First-principles data

Within HSE06, MnRh2Al3 (P4/mmm, no. 123) (+1.5% biaxial strain in the (001) plane, other dimensions held) (remark: without LO-TO splitting) is found to have a highest-frequency Γ mode without LO–TO splitting of 377 cm⁻¹.

Within MACE-MPA-0+D3(BJ) (machine-learned potential), GeF4 (germanium tetrafluoride) (I-43m, no. 217) (at 4 GPa) (remark: without LO-TO splitting) is found to have a highest-frequency Γ mode without LO–TO splitting of 690 cm⁻¹.